Simulation summary

intermediate in the aqueous cleavage of the Si-O bond of Si(OSiH3)2(CH3)-OSiH3 (a cluster model of a low-k organosilicate) by HO2⁻ (keeping its O-O bond), 3 further explicit waters, etchant at 1 mol/L, associative path; at this point: adduct by B3LYP-D4/C-PCM => Si–O_LG distance (LG: leaving group) 1.694 Å
Ba + W system (two neutral atoms in free space), lowest state found, referenced to the free atoms by scalar-relativistic LDA (remark: not checked against measurements; lacks spin-orbit coupling, which matters here) => pair interaction energy at an interatomic distance of 2 Å 0.698 eV, pair interaction energy at an interatomic distance of 2.2 Å -1.126 eV, pair interaction energy at an interatomic distance of 2.4 Å -1.917 eV, pair interaction energy at an interatomic distance of 2.6 Å -2.135 eV
non-crystalline InGaZnO4, O atom (bonded to 3 In and 1 Ga; 3.04 Å from the defect) at interstitial H (charge +1; as a hydroxyl; nearest metals Ga at 2.4 Å, In at 2.5 Å, In at 2.7 Å, In at 2.9 Å and In at 3.0 Å) by LAK on r2SCAN geometries (remark: such values missed their lab check; a learned potential made the glass) => ¹⁷O quadrupole coupling C_Q (eQV_zz/h) 3.38 MHz
amorphous HfO2 with 6.7×10¹⁴ F atoms/cm², reaction Hf(NMe2)* + 3 F* → Hf vacancy + HfF3(NMe2)(g) at a top Hf atom (originally bonded to 5 F and 1 O), 1.19 nm² supercell by r2SCAN+rVV10 (remark: not checked against measurements; one patch of a glass that a learned potential made; the surface is metastable, as it has a lower form) => etch product desorption energy 4.64 eV
pristine RuAl (110) facet, C atom (in C2H5N; bonded to 3 H and N) of reacted Ta(NMe2)5 (split into C8H24N4Ta (on Al and Ru), C2H5N (on Al and Ru) and H (on Ru)), surface coverage 1.00 nm⁻² by r2SCAN on r2SCAN+rVV10 geometries (remark: other products may be lower) => ground-state Bader charge of C 0.32 e, final-state partial charge on C from Bader analysis, including the charge of the core hole -0.76 e, screening electrons gained by the adsorbate with the core hole (Bader count, which overstates charge transfer) 0.65
gaseous BMe2(O2CH), name: (formato)dimethylborane by CCSD(T)//ωB97X-D3(BJ) (remark: not checked against measurements; the ion is at best metastable) => adiabatic electron affinity Eea -0.18 eV, anion vertical electron detachment energy (VEDE) 1.07 eV
the aqueous cleavage of the Al-O bond of [Al(OH)3-OSi(OH)3]⁻ (a cluster model of a silicate of Al) by HF with H3O⁺, 3 further explicit waters, etchant at 1 mol/L, its parts already together, a path on which the metal first binds the new group by r2SCAN-D4/SMD//B3LYP-D4 (remark: this method missed its lab check; includes the metal's uptake of water; the metal may hold too few waters; forms with a further bridge, which can be much lower, were left out) => Gibbs free energy of the reactant complex relative to the separated reactants at 25 °C -48.5 kJ mol⁻¹, ΔG_TS1 relative to the sum of the isolated reactants (Al–F bond making, T = 25 °C) -17.5 kJ mol⁻¹, Gibbs free energy at 25 °C of intermediate Int1 (after the metal binds a new ligand other than water, before bond cleavage) referenced to the infinitely separated reactants -79.1 kJ mol⁻¹, ΔG of the second intermediate vs. separated reactants (bond intact, new ligand other than H2O on the metal, 25 °C) -53.5 kJ mol⁻¹, ΔG‡ for Al-O bond cleavage via TS3 measured from the separated reactants at 25 °C -37.9 kJ mol⁻¹, ΔGPC relative to isolated reactants (T = 25 °C) -64.7 kJ mol⁻¹
fifth intermediate in the aqueous cleavage of the Si-N bond of Si(NH2)3-NHSi(OH)3 (a cluster model of silicon nitride) by HF with H3O⁺, 3 further explicit waters, etchant at 1 mol/L, its parts already together, associative path; at this point: adduct by ωB97M-V/SMD//B3LYP-D4 => Si-N Wiberg bond order (bond to the leaving group) 0.42, IAO-derived charge of the silicon center 1.78 e, charge of the departing N atom in the intrinsic atomic orbital basis -0.95 e
gaseous C2H5Br, name: bromoethane by r2SCAN-D4//ωB97X-D3(BJ) (remark: this method's mean absolute error is over its lab check's limit) => ionisation energy (vertical) 10.11 eV
gaseous RhH, name: rhodium monohydride by CCSD(T)//ωB97X-D3(BJ) (remark: not checked against measurements; spin-contaminated) => vertical electron affinity EA_v 0.94 eV, adiabatic electron affinity Eea 0.95 eV, anion vertical electron detachment energy (VEDE) 0.94 eV
amorphous InGaO_x (In/Ga = 2/1), In atom (bonded to 6 O; to 7 O without the defect; 2.64 Å from the defect) at an O vacancy (charge 0; the missing O was bonded to 4 In; nearest metals In at 1.9 Å, In at 2.1 Å, In at 2.2 Å, In at 2.6 Å and In at 3.6 Å) by r²SCAN (remark: such values missed their lab check, which had only other elements; a learned potential made the glass; it may ionize in a larger cell) => ¹¹⁵In quadrupolar coupling constant C_Q -229 MHz, EFG tensor asymmetry 0.80
dissociative ionization of gaseous YCl2(SH) by electron impact to give YCl2 + SH⁺ + 2 e⁻ by r2SCAN-D4//ωB97X-D3(BJ) (remark: not checked against measurements) => Eth (thermochemical, 0 K) 14.37 eV
gaseous Os(OH)3, name: trihydroxoosmium by r2SCAN-D4//ωB97X-D3(BJ) (remark: not checked against measurements) => ionisation energy (vertical) 7.86 eV, adiabatic IP 7.64 eV, vertical electron affinity EA_v 0.82 eV
second transition state in the aqueous cleavage of the Si-O bond of SiH(OSiH3)2-OSiH3 (a cluster model of hydrogen silsesquioxane) by HF, 3 further explicit waters, etchant at 1 mol/L, associative path; at this point: H transfer by B3LYP-D4/C-PCM => Si–O_LG distance (LG: leaving group) 1.868 Å, magnitude of the imaginary vibrational frequency 540 cm^-1
the reaction CH2CHC* → CH2* + CHC* on Co/Si-terminated CoSi(100) precovered with 15.4 Si per nm², 1.17 nm² cell by rev-vdW-DF2 (remark: the barrier may be too high, as the path starts above the reactants' lowest state) => breaking C–C bond length in the transition state 2.15 Å, rigid-slab imaginary frequency at the first-order saddle point, given as a positive number 304 cm^-1, net QTAIM charge on the adsorbate in the transition state -2.91 e, ZPE correction to Ea,fwd -0.12 eV
SiO2 on Si0.75Ge0.25(110) strained to Si, O atom (bonded to 2 Si at 1.61 Å with an angle of 142°; 4.1 Å from the defect's centre; 3.6 Å into the amorphous SiO2 from the interface) at a Si dangling bond (backed by three O) (charge 0; spin moment 1 μB; 4.3 Å into the amorphous SiO2 from the interface) in a stack by r2SCAN ΔSCF on HSE06 geometries (remark: atoms' shifts narrowly missed their lab check; one small model of the interface; the mean of any spin-split line) => ΔEB(O 1s) referenced to the average line position inside the a-SiO2 layer without the defect -0.15 eV
amorphous In-Ga-Zn oxide (In:Ga:Zn = 1:4:1), O atom (neighbours Ga at 1.86 Å (which has 4 O), Ga at 1.92 Å (3 O), Ga at 1.92 Å (4 O); 2.67 Å from the defect) at an O vacancy (charge +1; the missing O was bonded to 1 In and 2 Ga; nearest metals In at 1.4 Å, Ga at 1.8 Å, Ga at 3.2 Å, Ga at 3.3 Å and Ga at 3.4 Å) by HSE06 on r2SCAN geometries (remark: a learned potential made the glass; this form is never the stable one in HSE06) => l = 0 component of the spin population in the atom's PAW augmentation sphere 0.006 electrons, np↑ − np↓ within the atomic PAW sphere 0.052 electrons
Al2NiSc (Cmcm), grain-boundary-free, perfectly rough surfaces (p = 0), orientationally averaged by PBEsol + a Boltzmann size-effect model (remark: not checked against measurements; its bulk resistivity comes from a calculation that missed its lab check) => ρ_film (5 nm, 295 K) 38.8 uOhm cm, ρ_film (10 nm, 295 K) 29.8 uOhm cm, ρ_film (20 nm, 295 K) 25.0 uOhm cm, ρ_film (50 nm, 295 K) 22.2 uOhm cm
cerium-doped Hf0.5Zr0.5O2 in the polar Pca2_1 phase, Ce on 6.25% of cation sites, (111) layer, +1% biaxial strain, one quasi-random Hf15Zr15Ce2O64 structure, lowest polarization-inversion path found with no constraint on the path, 32 formula units by HSE06 on r2SCAN+rVV10 geometries (remark: not checked against measurements; its saddle is one of uniform reversal) => polarization switching barrier 44.0 meV per formula unit
gas-phase dissociative electron attachment e⁻ + PH2Et → PH2 + C2H5⁻ by B2GP-PLYP-D3(BJ)//ωB97X-D3(BJ) (remark: not checked against measurements) => Eth (thermochemical, 0 K) 3.19 eV
(In, Ta) co-doped monoclinic HfO2 (P21/c) with 3.12% In and 3.12% Ta on the cation sites, fully relaxed, single Hf30InTaO64 SQS by LDA (remark: not checked against measurements) => mean electronic dielectric constant 5.01
Al(N(CH3)2)3Cl* → Al(N(CH3)2)3* + Cl* on the Al/Rh-terminated RhAl(110) surface by optB88-vdW//rev-vdW-DF2 (remark: the same calculation in rev-vdW-DF2 missed its lab check) => intrinsic activation energy of the surface step, from the adsorbed reactant 1.03 eV
polar orthorhombic (Pca21) ZrO2 with Y on 6.25% of the cation sites and compensating vacancies on 1.56% of the O sites, clamped to the polar phase's (001) plane at +1% biaxial strain, in its own lowest orientation, one quasi-random Zr30Y2O63 cell by r2SCAN+rVV10 (remark: not checked against measurements) => smallest pseudocubic lattice constant 5.052 Å, intermediate pseudo-cubic cell parameter 5.127 Å, longest edge of the pseudocubic cell 5.333 Å
gaseous MoCpCl(CO)3, name: tricarbonylchloro(cyclopentadienyl)molybdenum by B2GP-PLYP-D3(BJ)//ωB97X-D3(BJ) (remark: not checked against measurements) => ionisation energy (vertical) 8.01 eV, adiabatic IP 7.58 eV, vertical electron affinity EA_v 0.75 eV, adiabatic electron affinity Eea 1.64 eV, anion vertical electron detachment energy (VEDE) 2.25 eV
gas-phase reaction BH3(thf) → BH3 + THF, thf: tetrahydrofuran by a collision-limit estimate on r2SCAN-D4//PBE0-D3(BJ) (remark: not checked against measurements) => log10 of the upper-bound first-order rate constant (s⁻¹) in the high-pressure limit at 200 °C 7.6, log10 of the upper-bound first-order rate constant (s⁻¹) in the high-pressure limit at 300 °C 9.3, log10 of the upper-bound first-order rate constant (s⁻¹) in the high-pressure limit at 400 °C 10.5
amorphous GaZnO_x (Ga/Zn = 1/5), O atom (bonded to 2 Ga and 1 Zn; 2.74 Å from the defect) at interstitial H (charge +1; as a hydroxyl; nearest metals Zn at 2.4 Å, Zn at 2.5 Å, Zn at 2.5 Å, Zn at 2.6 Å and Zn at 2.6 Å) by r²SCAN (remark: such values missed their lab check; a learned potential made the glass) => ¹⁷O quadrupole coupling C_Q (eQV_zz/h) 5.09 MHz, EFG tensor asymmetry 0.59
Rh self-diffusion in the plane of the Σ9 (221)[1-10] symmetric tilt GB of fcc Rh by RPBE (remark: the same calculation in r2SCAN missed its lab check) => activation energy for diffusion along [1-10] (including any defect formation energy) 1.99 eV, activation energy for diffusion along [11-4] (including any defect formation energy) 1.99 eV, minimum activation energy over directions, referenced to bulk diffusion -1.45 eV
low quartz (SiO2), carbon dopant on an oxygen site (C_O), charge 0, spin 1, about C1 symmetry, nucleus: O with 2 Si at 1.61 to 1.62 Å, 2.73 Å from the atom with the most spin by HSE => Np↑ − Np↓ in the atom's PAW sphere 0.022 electrons
Mo(110), with half a layer of O in threefold hollows (2×1), surface Mo atom (bonded to 2 O and 10 Mo, and to O of the adsorbate; 1.1 Å below the adsorbate-free surface's top heavy atom) beside intact adsorbed tBuCOOH, coverage 0.89 per nm² by RPBE ΔSCF on r2SCAN+rVV10 geometries (remark: its lab check passed, but had no case like this) => Mo 3d5/2 binding energy (referenced to the Fermi level, calibrated to one measured line) 228.34 eV, XPS chemical shift of Mo 3d5/2 from the substrate component 0.44 eV
reactant complex of the gas-phase reaction Hf(CH3)2Cp2 + Si(O)(OSiH3)2 → Hf(OSi(OSiH3)2(cyclo[CHCHCHCHCH]))(CH3)2Cp, singlet; second reactant: a molecular model of a silanone, which is an Si=O; surface modeled: silica by ωB97X-D3(BJ) => Hf-C internuclear distance for the bond broken in going from reactants to products 2.50 Å, bond order (Mayer) of the Hf–C bond broken on going from reactants to products 1.45, r(Hf–O) for the bond made in the reaction 5.25 Å, Mayer bond order of the Hf–O bond formed in the reaction 0.00, r(Si–C) for the bond made in the reaction 2.29 Å, Mayer bond order of the Si–C bond formed in the reaction 0.33
amorphous Al2O3 surface bearing 7.2 OH groups per nm², reaction O-[C2H5]* + MoCl5 → O-MoCl4* + [C2H5]Cl at a full inhibitor layer of iodoethane (bound by EtI + H* → C2H5* + HI; 4.5 per nm²), 1.11 nm² supercell, gas pressure 10 Pa by transition-state theory on rev-vdW-DF2//r2SCAN+rVV10 (remark: not checked against measurements; from a constrained structure, not a true saddle; one patch of a glass that a learned potential made; the slab has a lower form; with estimated vibrations) => log10(k/s⁻¹) from the adsorbed state at 400 °C -8.3
hydrogen interstitial defect in a-Ga-Zn-O, Ga/Zn = 1/1, charge: -1, geometry: hydroxyl, O–Ga: 1.88 Å, O–Zn: 1.99 Å, H to next O: 1.78 Å by r²SCAN (remark: a learned potential made the glass; this method's wavenumbers just missed their lab check) => harmonic wavenumber of the O–H stretching mode 3300 cm^-1, bond length d(O-H) 0.985 Å, q_Bader(H) 0.61 e